Calculated properties

Q: What does HSE06 give for a zirconium substitutional on aluminum paired with an oxygen substitutional on nitrogen (Zr_{Al}–O_{N}) in w-aluminium nitride (charge state +1, total spin 1/2, point group approx. Cs)?
A: The integrated spin density summed over all Al sites is 0.13 electrons, the integrated spin density summed over all N sites is 0.16 electrons, the integrated spin density summed over all O sites is 0.07 electrons and the integrated spin density summed over all Zr sites is 0.65 electrons.

Q: What does PBE0-D3(BJ)//ωB97X-D3(BJ) give for the post-reaction complex of the gas-phase protolysis SiF(OCH3)3 + CH3OH → Si(OCH3)4 + HF (spin-zero state) (remark: not checked against measurements)?
A: The enthalpy change from the free reactants at 298 K is -2.9 kJ/mol.